Simulation summary

* tetragonal Sr₂Sb (space group I4/mmm, no. 139): DFT-r2SCAN magnetic moment 0.0 μB per atom
* rhombohedral SnTiO₃ (space group R3m, no. 160): DFT-r2SCAN magnetic moment 0.0 μB per atom
* tetragonal PdCsSi (space group P4/nmm, no. 129): r2SCAN+rVV10 magnetic moment 0.0 μB per atom
* monoclinic RaO₂H₂ (space group C2, no. 5): r2SCAN+rVV10 magnetic moment 0.0 μB per atom
* tetragonal LaAsSe (space group P4/nmm, no. 129): r2SCAN+rVV10 magnetic moment 0.0 μB per atom
* Tl2AlSe2Br (space group Cmme): HSE06+D3 magnetic moment 0.0 μB per atom
* rhombohedral NbInMg₂O₆ (space group R3, no. 146): DFT-r2SCAN magnetic moment 0.0 μB per atom
* Li3PO4 (space group P63mc): r2SCAN+rVV10 magnetic moment 0.0 μB per atom
* cubic Be₂Au (space group Fd-3m, no. 227): DFT-PBE magnetic moment 0.0 μB per atom
* rutile-type tantalum dioxide: DFT-r2SCAN magnetic moment 0.0 μB per atom
* hexagonal Ru₃ThB₂ (space group P6/mmm, no. 191): DFT-r2SCAN magnetic moment 0.0 μB per atom
* YI3 (space group Cmcm): optB86b-vdW magnetic moment 0.0 μB per atom